Computed values

PBEsol on HSE06 geometries run on wurtzite GaN (P63mc), Ge on Ga's site next to Li on Ga's site, charge +1, spin 1, about C1 symmetry, nucleus: Li with 4 N at 1.92 to 2.33 Å, part of the defect, 2.33 Å from the atom with the most spin finished: a_iso(⁷Li) = -4.44 MHz, lithium-7 axial hyperfine parameter (A∥ − a_iso)/2 = -0.84 MHz, e²qQ/h for ⁷Li = 0.25 MHz, net spin within the atom's Voronoi cell = 0.041 electrons